Calculated properties

When P61 In2Se3(10-10) on Cmcm MgTi2O5(001) is calculated with r²SCAN+rVV10, the interface separation energy is 0.74 J/m², the closest atomic contact across the interface is 2.10 angstrom and the dipole-induced potential shift at the interface is 1.85 eV. We ran r²SCAN on the largely disordered BaLu/a-Al$_{2}$O$_{3}$ interface, with 7 interfacial O atoms per nm² (remark: a learned potential made the glass) and found that its Φ$_{m}$,vac (separated metal slab) is 2.752 eV. We ran r²SCAN+rVV10 with HSE06 band edges on 1L-PtSe$_{2}$/1L-WS$_{2}$ and found that its E$_{c}$(top layer) - E$_{c}$(bottom layer) is -0.310 eV. We ran r²SCAN+rVV10 with HSE06 band edges on 1L-CdI$_{2}$/1L-GaS (remark: this method failed a lab check: barrier for holes) and found that its E$_{v}$(bottom layer) - E$_{v}$(top layer) is -0.155 eV. When Fm-3m Ni(111)/Pa-3 ZnSe$_{2}$(110) is calculated with r²SCAN+rVV10 (remark: this method failed a lab check: work of separation), the interface separation energy is 2.11 J/m². We ran r²SCAN+rVV10 on Pnnm In$_{4}$Te$_{3}$(010)/I4/mcm KN$_{3}$(001) and found that its interface separation energy is 0.13 J/m², its closest atomic contact across the interface is 2.89 angstrom and its dipole-induced potential shift at the interface is -0.01 eV. When PdBi$_{2}$ deposited on GaN(000-1) is calculated with r²SCAN, the interface energy per unit area is 1.67 J/m². When Fm-3m Rh(111)/Pm-3m ZrRh$_{3}$(111) is calculated with r²SCAN+rVV10, the interface separation energy is 5.20 J/m², the closest atomic contact across the interface is 2.68 angstrom and the CPD is 0.61 eV. We ran r²SCAN+rVV10 with HSE06 band edges on a film of I-42m Cu$_{2}$ZnSiTe$_{4}$(110) on Fd-3m La$_{2}$Hf$_{2}$O$_{7}$(110) and found that its E$_{v}$(film) - E$_{v}$(substrate) is 2.53 eV and its E$_{c}$(film) - E$_{c}$(substrate) is -2.49 eV. When ReSi deposited on Si(111), with interfacial Se is calculated with r²SCAN, the interface energy per unit area is 0.92 J/m². We ran r²SCAN with HSE06 band edges on Pt$_{2}$Si deposited on Si(100), with interfacial Bi (remark: this method failed its lab check) and found that its n-type barrier height is 0.52 eV and its p-type barrier height is 0.60 eV. When the a-Si$_{0.9}$Al$_{0.1}$O$_{1.95}$/InGaAs$_{2}$ interface is calculated with dielectric-dependent PBE0 (remark: a learned potential made the glass; this method failed its lab check), the calculated E$_{g}$ of the dielectric is 9.317 eV.